Q: What does r2SCAN+rVV10//rev-vdW-DF2 give for the surface reaction between IrCl(CO)₃* and Si(CH₃)₃* giving Ir(CO)₃* and SiCl(CH₃)₃* on iridium (111) (remark: this method puts whole depositions too far uphill)?
A: The ΔE_rxn (species adsorbed separately) is 0.73 eV.

Task: estimate the RPBE//rev-vdW-DF2 result for CCH₂CH₂CCCHCHC* dissociation to CCHCH₂CCCHCHC* + H* at the (0001) surface of ruthenium (remark: not checked against measurements).
Answer: ΔE_rxn (species adsorbed separately) 0.02 eV

Q: What does rev-vdW-DF2 give for loss of one H atom from adsorbed CHC to the surface, forming C2* and H*, on Si-terminated TiSi₂ (C54) (111) (remark: not checked against measurements)?
A: The ΔE_rxn (species adsorbed separately) is 0.40 eV.

Task: estimate the optB88-vdW//rev-vdW-DF2 result for the reaction SiH2I* → SiHI* + H* on Ni-terminated δ-Ni2Si(100) (axes b < a < c) (remark: not checked against measurements; a pose with a barely broken bond is lower).
Answer: ΔE_rxn (species adsorbed separately) 0.22 eV